Compound  Symmetry  Theory  Calculated bandgap energy [eV]
RhVO4  Cmcm  HSE06  2.13